DFT results

Sr2Zn4AlSn3 (P-4m2) by r2SCAN meta-GGA → lattice constant a 4.501 Å, lattice constant c 11.44 Å
BeMgO₄Zn₂(100) surface (I4̄2m), film 6.6 angstroms in thickness by GGA-PBEsol → ionization potential 6.29 eV
BrO₄Rb(100) surface (Pnma), film 14.1 angstroms in thickness by SCAN → ionization potential 7.24 eV
Al₂InNP₂ (Imm2), neutral In vacancy (VIn), 30-atom simulation cell, with respect to the elemental phases by HSE06 hybrid DFT (remark: doubtful: it includes the strain energy of another functional's geometry) → formation energy 4.62 eV
Ti3V2C5 (C2/m) by v2-sregTM → calculated band gap 0.00 eV
copper metagermanate (CuGeO₃), two-dimensional crystal by HSE06 hybrid DFT → ionization potential 8.17 eV
O₆PtRa₂Sc (Fm3̄m), neutral Pt vacancy (VPt), 40-atom simulation cell, with respect to the elemental phases by r2SCAN meta-GGA → formation energy 8.82 eV
PdPt₅ (P4/mmm) by r2SCAN meta-GGA → lattice constant a 2.784 Å, lattice constant c 11.77 Å, density 19.69 g/cm³, mean distance to the nearest neighbour 2.777 Å, shortest distance between two atoms 2.771 Å
TaSi2 (P3112), Fe substituting for Ta, 1 in 9 by HSE06 hybrid DFT → density of states within about 0.4 eV of the Fermi level 0.212 states/eV per atom
GeSc₅Te₄(110) surface (I4/m), film 12.9 angstroms in thickness by r2SCAN meta-GGA → density of states within about 0.2 eV of the Fermi level 0.638 states/eV per atom
TaNb3O10 (P1), F substituting for O (site 2 of 10), 1 in 20 by GGA-PBEsol (remark: doubtful: it relaxed to a cell whose proportions differ from the given one's by over 8%) → substitution energy -0.78 eV
InIr₂Sc₄ (R3̄m), neutral In vacancy (VIn), periodic cell with 49 atoms by GGA-PBEsol → density of states within about 0.4 eV of the Fermi level 0.675 states/eV per atom
GeSeSnTe (R3m) by HSE06 hybrid DFT (remark: doubtful: it includes the strain energy of another functional's geometry) → formation energy -0.20 eV per atom
As₂BaGe (I4̄2d) by r2SCAN+D3(BJ) (remark: doubtful: it includes the strain energy of another functional's geometry) → formation energy -0.71 eV per atom
AgAuPd (C2) by BEEF-vdW (remark: doubtful: it includes the strain energy of another functional's geometry) → formation energy -0.08 eV per atom
HfWCr4 (F-43m), Mn substituting for Cr, 1 in 16 by r2SCAN meta-GGA → lattice constant a 6.896 Å, mean distance from the doped site to its 6 nearest neighbours 2.434 Å, change in volume per atom -0.363 %